DFT results

Ru2Ta (I4/mmm) by r2SCAN+rVV10 → total magnetic moment per atom 0.0 Bohr magnetons per atom
magnesium orthotellurate (R-3) by HSE06 → total magnetic moment per atom 0.0 Bohr magnetons per atom
BaAl2Sb2O7 (R32) by r2SCAN+rVV10 → total magnetic moment per atom 0.0 Bohr magnetons per atom
Ga2Ti6C (P-3m1) by r2SCAN → total magnetic moment per atom 0.0 Bohr magnetons per atom
CoNaRbO3 (C2/c) by r2SCAN+U → total magnetic moment per atom 0.0 Bohr magnetons per atom
trirutile WCr2O6 by r2SCANh → total magnetic moment per atom 0.0 Bohr magnetons per atom
Fe3W2P (P63/mmc) by PBEsol (remark: the magnetic order is undecided) → total magnetic moment per atom 0.4 Bohr magnetons per atom
cesium dititanate (C2/m) by r2SCAN → total magnetic moment per atom 0.0 Bohr magnetons per atom
AlZn2Ti5 (I4/mmm) by r2SCAN (remark: the magnetic order is undecided) → total magnetic moment per atom 0.3 Bohr magnetons per atom
Y6N5 (C2/m) by r2SCAN → total magnetic moment per atom 0.0 Bohr magnetons per atom
CdGa4Bi4S (R3m) by r2SCAN+rVV10 → total magnetic moment per atom 0.0 Bohr magnetons per atom
gamma-CuTi-type AgZr by r2SCAN → total magnetic moment per atom 0.0 Bohr magnetons per atom